Simulation summary

Task: estimate the DFT-HSE06 result for ordered Mg1.5Zn0.5SiO4 (space group R-3m).
Answer: calculated direct gap Eg,dir 5.741 eV

Task: estimate the DFT-HSE06 result for In3LiP2Se2 (space group P-4m2).
Answer: calculated direct gap Eg,dir 1.757 eV